DFT results

lithium thulium tantalum carbide LiTm7Ta8C16 [P-1, triclinic] / r2SCAN meta-GGA / heat of formation: -0.61 eV per atom
copper magnesium tin telluride Cu2MgSnTe4 [I-42m, tetragonal] / r2SCAN meta-GGA / heat of formation: -0.39 eV per atom
zinc tin sulfide Zn2SnS4 [I-42m, tetragonal] / r2SCAN meta-GGA / heat of formation: -0.73 eV per atom
silver metagermanate [P2_12_12_1, orthorhombic] / r2SCAN meta-GGA / heat of formation: -0.97 eV per atom
Dy5SiS5 [Cm] / r2SCAN meta-GGA / heat of formation: -2.08 eV per atom
Fe-Sn compound Fe3Sn [Pm-3m, cubic] / r2SCAN meta-GGA / heat of formation: 0.09 eV per atom
Nb2InC MAX phase [P63/mmc] / r2SCAN meta-GGA / heat of formation: -0.53 eV per atom
ZrNb2C3 [Immm] / r2SCAN meta-GGA / heat of formation: -0.77 eV per atom
indium vanadium oxide In3VO6 [R-3, rhombohedral] / HSE06 hybrid DFT / heat of formation: -1.89 eV per atom
zirconium copper germanide ZrCuGe2 [P4/nmm, tetragonal] / r2SCAN meta-GGA / heat of formation: -0.51 eV per atom
barium calcium arsenide Ba2CaAs2 [Cmcm, orthorhombic] / r2SCAN+rVV10 / heat of formation: -1.35 eV per atom
Pu-Pt compound Pu2Pt3 [Cmce, orthorhombic] / r2SCAN meta-GGA / heat of formation: -0.99 eV per atom
yttrium niobium germanide YNbGe [P4/nmm, tetragonal] / r2SCAN meta-GGA / heat of formation: -0.76 eV per atom
calcium selenite [P2_1/c, monoclinic] / r2SCAN+rVV10 / heat of formation: -2.10 eV per atom
BaVN2 [P4/nmm], no spin / r2SCAN+rVV10 / heat of formation: -1.19 eV per atom
lanthanum platinum germanide LaPtGe [I4_1md, tetragonal] / r2SCAN meta-GGA / heat of formation: -1.21 eV per atom